According to r2SCAN meta-GGA, Mg2La3LuO8 in Amm2 has a lattice constant a of 5.456 Å, a lattice constant b of 5.452 Å, a lattice constant c of 12.29 Å, a density of 6.981 g/cm³ and a mean distance to the nearest neighbour of 2.087 Å.